r²SCAN+rVV10 run on a single Zr adatom on bare wurtzite ZnO(10-10) (remark: a lower site may have been missed; the adatom is metastable, as it's lower once it enters or rearranges the surface; may depend on the cell and k-mesh) finished: shortest interatomic distance to O at the equilibrium adsorption site (lowest in energy) = 1.87 Å, height above the topmost atom of the clean surface at the most stable adsorption site = 1.34 Å, Bader charge at the most stable site = 1.54 e, absolute Hirshfeld spin moment of the adatom at its most stable site = 0.85 Bohr magnetons